compound & symmetry & functional & result \\
\hline
C6H18Cl4P2Re & P21/c & r2SCAN+rVV10 & conduction-band density-of-states effective mass 14 mₑ; conduction-band effective DOS at 300 K 1.3e+21 cm⁻³; separation between the lowest conduction band and the next one of the same spin 0.00 eV; energy offset to the CBM of the other spin channel 1.99 eV; valence-band hole effective mass 25 mₑ; DOS effective mass m*$_{DOS}$ (holes) 8.8 mₑ \\
RbPuF5 & C2/c & r²SCAN & conduction-band density-of-states effective mass 14 mₑ; conduction-band effective DOS at 300 K 1.4e+21 cm⁻³; separation between the lowest conduction band and the next one of the same spin 0.00 eV; energy offset to the CBM of the other spin channel 1.04 eV; DOS effective mass m*$_{DOS}$ (holes) 15 mₑ; effective valence band density of states (300 K) 1.4e+21 cm⁻³ \\